First-principles data

BeNaAs (#187) was studied in mBEEF, where its calculated band gap equals 0.9 eV. Within HSE06, YPt6B2 (P6/mmm) (on the lattice of CaPt6B2) is found to have a density of states within about 0.2 eV of the Fermi level of 0.227 states/eV per atom. CrV₃ (#123) was studied in HSE06, where its formation energy equals 0.2 eV/atom. Zn₂Mg₃Se₂Te₃ (#160) ((10-10)-plane biaxial strain: +1%) was studied in PBEsol, where its energy relative to the unstrained cell equals 1.293 meV/atom and its mean in-plane stress, positive in tension equals 0.725 GPa. Within HISS+SOC, ordered Ta₀.₅Nb₀.₅As₂ (#8) (uniaxially strained by -3% along [001]) is found to have an energy relative to the unstrained cell of 15.07 meV/atom and a uniaxial stress, positive in tension of -9.609 GPa. When NbO2 (I41/a) is measured, the band gap is 0.88 eV. NbO2 (P63/mmc) was studied in r2SCAN+D3(BJ), where its calculated band gap equals 0.0 eV. Within r2SCAN, Rb2MnCl4Br2 (I4/mmm) is found to have an electron effective mass of 0.76 m_e. Within PBEsol, Be₂FrBO₃F₂ (#155) ((0001)-plane biaxial strain: -1%) is found to have a volume of 14 Å³/atom. BaAu2SiSe4 (I222) was studied in r2SCAN, where its electron effective mass equals 0.28 m_e. ordered GeS₀.₆Se₀.₄ (#166) was studied in WC, where its formation energy equals -0.4 eV/atom. KNa2VO4 (I-42m) (at 7.5 GPa) was studied in r2SCAN, where its lowest optical phonon at the zone centre (negative if imaginary) equals 145.7 cm⁻¹. AlGa₂NP₂ (#44) (at p = 8 GPa) was studied in PBEsol (remark: without LO-TO splitting), where its highest zone-center phonon equals 609 cm-1. ordered Sn₀.₂₅Ge₀.₇₅Se (#6) was studied in evGW0@PBEsol, where its calculated smallest direct gap equals 1.320 eV. NbFr₂SeCl₅ (#107) (uniaxially strained by -1.5% along [001]) was studied in HSE06, where its calculated smallest direct gap equals 2.755 eV. Sn6PbSi3 (R3m) (on the lattice of Sn6GeSi3) was studied in LDA, where its density of states within about 0.2 eV of the Fermi level equals 0.193 states/eV per atom. Within r2SCAN, ordered Si₀.₂₅Ge₀.₇₅ (#160) is found to have a lowest optical phonon at the zone centre (negative if imaginary) of 59.14 cm⁻¹.